formula	system	functional	remark	result
bare TiN(100)	Al atom (bonded to H and 2 C, and to N of the surface) of intact adsorbed AlHMe2, coverage 0.86 per nm²	PBEsol ΔSCF on r2SCAN+rVV10 geometries	not checked against measurements	core-level Al 2p3/2 binding-energy shift (relative to Al bonded to H and 2 C in gaseous AlHMe2, after adding the adsorbate-free surface's work function) -3.44 eV
bare (10-10) face of AlN	surface Al atom (bonded to 3 N, and to C of the adsorbate; 0.1 Å above the adsorbate-free surface's top heavy atom) beside the adsorbed product of the step ZnEt2 → ZnEt* + Et*, θ = 1.08 nm⁻²	r2SCAN ΔSCF on r2SCAN+rVV10 geometries	its lab check passed, but had no case like this; the product may have lower forms	Al 2p3/2 binding energy shift relative to the substrate peak 0.00 eV; initial-state term of ΔEB(Al 2p3/2) relative to the substrate line -0.10 eV; Al 2p3/2 core-level shift from the substrate line (final-state part only) 0.10 eV
amorphous Al2O3 with 7.2 OH per nm²	surface Al atom (bonded to 4 O; 3.0 Å below the adsorbate-free surface's top heavy atom) beside reacted Mo(NtBu)2(NMe2)2 (turned into C12H31MoN4 (with H from the slab, on O)), coverage 0.45 per nm²	PBEsol ΔSCF on r2SCAN+rVV10 geometries	its lab check passed, but had no case like this; one small patch, and a learned potential made the glass; the surface is metastable, as it has a lower form; other products may be lower	Al 2p3/2 binding energy shift relative to the substrate peak 0.19 eV
(2×1)-reconstructed Si(100) surface with each dimer atom capped by one F	Al atom (bonded to 3 Cl, and to F of the surface) of intact adsorbed AlCl3, θ = 0.85 nm⁻²	r2SCAN ΔSCF on r2SCAN+rVV10 geometries	not checked against measurements; at best metastable, as a reacted form is lower	aluminum 2p3/2 core-electron binding energy shift (ΔCEBE) from Al bonded to 3 Cl in gaseous AlCl3 -1.24 eV; Al 2p3/2 CLS in the initial-state approximation, relative to Al bonded to 3 Cl in an isolated AlCl3 molecule 0.23 eV; Al 2p3/2 core-level shift minus its initial-state part, relative to Al bonded to 3 Cl in gas-phase AlCl3 -1.47 eV
hydroxylated m-HfO2(-111) with terminal and bridging OH coverages of 2.3 and 2.3 nm⁻²	Al atom (bonded to C and 2 Cl, and to 2 O of the surface) of intact adsorbed AlMeCl2, θ = 0.76 nm⁻²	r2SCAN ΔSCF on r2SCAN+rVV10 geometries	not checked against measurements; a bond of the surface opens	core-level Al 2p3/2 binding-energy shift (relative to Al bonded to C and 2 Cl in gaseous AlMeCl2) -2.52 eV; initial-state part of the Al 2p3/2 shift (relative to Al bonded to C and 2 Cl in gaseous AlMeCl2) -1.21 eV; final-state (screening) part of the Al 2p3/2 shift (relative to Al bonded to C and 2 Cl in gaseous AlMeCl2) -1.31 eV
bare (100) face of MgO	Al atom (in C2H6Al; bonded to 2 C, and to 2 O and 2 Mg of the surface) of the adsorbed product of the step AlMe3 → AlMe2* + Me*, θ = 0.71 nm⁻²	r2SCAN ΔSCF on r2SCAN+rVV10 geometries	not checked against measurements; the product may have lower forms	Al 2p3/2 binding energy shift relative to Al bonded to 3 C in gas-phase trimethylaluminum -1.94 eV; initial-state Al 2p3/2 binding energy shift vs. Al bonded to 3 C in gas-phase AlMe3 -0.70 eV; ΔEFS, final-state Al 2p3/2 shift relative to Al with 3 C neighbours in free trimethylaluminium -1.24 eV
(101)-oriented α-cristobalite SiO2 with a single-silanol surface concentration of 4.9 × 10¹⁴ cm⁻²	Al atom (in C2H6AlO; bonded to O and C, and to 2 O of the surface) of the adsorbed product of the step O-AlMe2* + N2O → O-AlMe(OMe)* + N2 (earlier: AlMe3 monomer binds at O-H and loses Me as CH4), θ = 0.61 nm⁻²	r2SCAN ΔSCF on r2SCAN+rVV10 geometries	not checked against measurements; the product may have lower forms	Al 2p3/2 binding energy shift relative to Al bonded to 3 C in gas-phase trimethylaluminum 0.21 eV; initial-state Al 2p3/2 binding energy shift vs. Al bonded to 3 C in gas-phase AlMe3 0.77 eV; ΔEFS, final-state Al 2p3/2 shift relative to Al with 3 C neighbours in free trimethylaluminium -0.56 eV
β-Si3N4(0001) (6.0 OH/nm², 6.0 NH/nm²)	Al atom (bonded to O and 2 C, and to O of the surface) of intact adsorbed AlMe2(OiPr), θ = 0.67 nm⁻²	HSE06 ΔSCF on r2SCAN+rVV10 geometries	not checked against measurements; the surface is metastable, as it has a lower form	ΔBE(Al 2p3/2) vs. Al bonded to O and 2 C in AlMe2(OiPr) gas -0.90 eV